First-principles data

Q: What does HSE06+D3 give for ordered In0.75Al0.25As (space group P-43m, cubic)?
A: The formation energy per atom is -0.34 eV atom⁻¹.

Task: estimate the DFT-r2SCAN result for RaSr7Ta32O88 (space group P312).
Answer: formation energy per atom -3.21 eV atom⁻¹